We ran RPBE//rev-vdW-DF2 on N$_{2}$H$_{4}$ on Ru(10$\bar{1}$5) with 1.2 chd nm⁻² preadsorbed (1.69 nm² cell, chd: 1,3-cyclohexadiene) (remark: the same calculation in rev-vdW-DF2 missed its lab check on clean surfaces) and found that its E$_{ads}$ (negative if bound) is -0.82 eV.

We ran rev-vdW-DF2 on Si$_{2}$H$_{6}$ adsorbed on Mo(321) already carrying 10.8 F adatoms per square nanometre (1.11 nm² cell) (remark: this method missed its lab check on clean surfaces; an adsorbate has partly split; an adsorbed state may be short-lived; it may split as it lands) and found that its E$_{ads}$ (negative if bound) is -1.31 eV and its E$_{ads}$ − E$_{ads}$(clean surface), positive if weaker is 1.45 eV.